Computed values

Q: What does DD-r2SCAN give for Al interstitial migration in C (carbon) (Fd-3m, No. 227) (path: the lowest for long-range travel, charge +1) (remark: the same calculation in r2SCAN missed its lab check)?
A: The ΔP_min, lowest principal value of the transition-state elastic dipole tensor less the orientational average of the ground-state one (P > 0 for expansion) is -29.1 eV, the intermediate principal value of the saddle-point elastic dipole tensor relative to the orientation-averaged ground state (positive = expansive) is 2.9 eV and the ΔP_max, largest principal elastic dipole of the transition state after subtracting the orientation-averaged ground-state dipole (positive for dilatation of the crystal) is 37.1 eV.

Task: estimate the r2SCAN+rVV10 result for wurtzite AlN co-doped with Zn (4.17% of cation sites) and Zr (4.17% of cation sites) (stress-free, one Al44Zn2Zr2N48 SQS, homogeneous ferroelectric reversal along the path through the layered-hexagonal nonpolar reference) (remark: this method missed its lab check; real films switch at far lower fields).
Answer: E_c (intrinsic, max. path slope, forward) 28.0 MV/cm and intrinsic coercive field from max. dE/dP along the path, backward switching 28.0 MV/cm